{"compound": "CsCl-type YCd", "system": "after r2SCAN structural relaxation", "method": "PBEsol + Boltzmann transport with a constant mean free path", "remark": "the same calculation in r2SCAN missed its lab check", "apparent carrier density from the size of the mean Hall coefficient at 295 K [×10²² cm⁻³]": 3.82, "Hall mobility at 295 K per nm of mean free path [cm²/(V s)]": 1.30}
{"compound": "CaZn2Al2", "space_group": "I4/mmm", "system": "after r2SCAN structural relaxation", "method": "PBEsol + Boltzmann transport with a constant mean free path", "remark": "the same calculation in r2SCAN missed its lab check", "apparent carrier density from the size of the mean Hall coefficient at 295 K [×10²² cm⁻³]": 4.03, "Hall mobility at 295 K per nm of mean free path [cm²/(V s)]": 1.34}
{"compound": "K2Cu5Te5", "space_group": "Cmcm", "system": "crystal structure from r²SCAN, cell edges a, b, c in order of increasing length", "method": "HSE06 + Boltzmann transport with a constant mean free path", "remark": "the same calculation in r2SCAN missed its lab check; without dispersion, so weakly bound layers or chains may lie too far apart; may not be converged; so anisotropic that a polycrystal's value can lie far from the mean; numerically unsure, as it hardly conducts in one direction", "apparent carrier density from the size of the mean Hall coefficient at 295 K [×10²² cm⁻³]": 0.308}
{"compound": "YNi4P2", "space_group": "P4_2/mnm", "system": "after r2SCAN structural relaxation", "method": "r2SCAN + SOC + Boltzmann transport with a constant mean free path", "remark": "the same calculation in r2SCAN missed its lab check", "apparent carrier density from the size of the mean Hall coefficient at 295 K [×10²² cm⁻³]": 2.16, "Hall mobility at 295 K per nm of mean free path [cm²/(V s)]": 1.69}